Computed values

compound & symmetry & method & remark & ΔE$_{mix}$ vs. Im$\bar{3}$m W and Im$\bar{3}$m Ag [meV atom⁻¹] \\
\hline
AgW3 & Fm-3m & SevenNet-0 (machine-learned potential) & doubtful: the cell and its end members may not have kept one structure & 494.0 \\